{"compound": "Ti2VO5", "space_group": "#15", "method": "r2SCAN+U", "magnetic moment [μB per atom]": 0.0}
{"compound": "Nd2Ti3O8I2", "space_group": "Pbcn", "method": "r2SCAN+rVV10", "remark": "4f moments left out", "magnetic moment [μB per atom]": 0.0}
{"compound": "ordered LiSn0.5Ge0.5S2", "space_group": "#121", "method": "r2SCAN", "magnetic moment [μB per atom]": 0.0}
{"compound": "Mg3Hf2Ni2", "space_group": "#65", "method": "r2SCAN", "magnetic moment [μB per atom]": 0.0}